Calculated properties

## Ta6CuPd3 (Amm2)
DFT-r2SCAN results
volume: 16.5 Å³/atom

## (110)-oriented Ni2MgH3 surface (Cmce, orthorhombic), slab thickness = 9.9 Å
DFT-r2SCAN results
surface energy: 1.07 J/m2

## TaTe3 (P21/m), sheet, 1 layer
rVV10 results
formation energy: -0.11 eV/atom

## NiPt2Mg (P4/mmm, tetragonal)
DFT-HSE06 results
largest spin moment on one atom: 1.325 μB